DFT results

Formula & Space group & Theory & Remark & Result \\
\hline
tetragonal GaKTe2 & I-42d, #122 & r²SCANh & without LO-TO splitting & highest phonon wavenumber at q = 0 (without LO–TO splitting) 216 1/cm \\
orthorhombic MoBi2O6 & Pca2_1, #29 & r²SCAN+rVV10 & - & G 51 GPa; modulus of elasticity in tension 118 GPa \\